Calculated properties

Calculations on the 60 Zn atoms in amorphous Ga-Zn oxide (Ga:Zn = 1:5) (defect-free, quenched sample 4) with HSE06 on r2SCAN geometries (remark: such values missed their lab check; a learned potential made the glass) yield a mean absolute ⁶⁷Zn NQCC (C_Q) over all Zn nuclei of 23.3 MHz, a mean absolute ⁶⁷Zn quadrupolar coupling constant C_Q over the 4 sites coordinated by 3 O atoms of 54.3 MHz, a mean absolute ⁶⁷Zn quadrupolar coupling constant C_Q over the 53 sites coordinated by 4 O atoms of 20.9 MHz and a mean absolute ⁶⁷Zn quadrupolar coupling constant C_Q over the 3 sites coordinated by 5 O atoms of 24.7 MHz.
With r2SCAN with semicore states, we obtain for amorphous indium gallium zinc oxide with an atomic ratio of In:Ga:Zn = 1:3:6 (defects: none) (remark: such values missed their lab check; a learned potential made the glass) a maximum mean magnitude of the ⁶⁷Zn nuclear quadrupole coupling constant C_Q over 8 quenched samples of 25.3 MHz, a 1σ variation of the mean ⁶⁷Zn C_Q magnitude across 8 quenched samples of 1.4 MHz, an average magnitude of the ⁷¹Ga quadrupole coupling constant C_Q, mean of 8 quenched samples of 17.6 MHz, a gallium-71 mean absolute C_Q (min of 8 quenched samples) of 15.4 MHz, a gallium-71 mean absolute C_Q (max of 8 quenched samples) of 20.7 MHz and a 1σ quench-to-quench scatter of the mean absolute C_Q of ⁷¹Ga (8 quenched samples) of 2.2 MHz.
With DFT (r2SCAN), we obtain for the 24 Zn atoms in amorphous gallium-zinc oxide (2:1 Ga:Zn) (quenched, defect-free, sample ID 6) (remark: such values missed their lab check; a learned potential made the glass) a mean absolute ⁶⁷Zn NQCC (C_Q) over all Zn nuclei of 24.8 MHz, a mean absolute ⁶⁷Zn quadrupolar coupling constant C_Q over the 20 sites coordinated by 4 O atoms of 23.3 MHz and a mean absolute ⁶⁷Zn quadrupolar coupling constant C_Q over the 3 sites coordinated by 5 O atoms of 23.5 MHz.
Calculations on the 18 Zn atoms in amorphous indium gallium zinc oxide with an atomic ratio of In:Ga:Zn = 1:2:1 (quenched, defect-free, sample ID 7) with HSE06 on r2SCAN geometries (remark: such values missed their lab check; a learned potential made the glass) yield a mean absolute ⁶⁷Zn NQCC (C_Q) over all Zn nuclei of 22.3 MHz and a mean absolute ⁶⁷Zn quadrupolar coupling constant C_Q over the 15 sites coordinated by 4 O atoms of 22.4 MHz.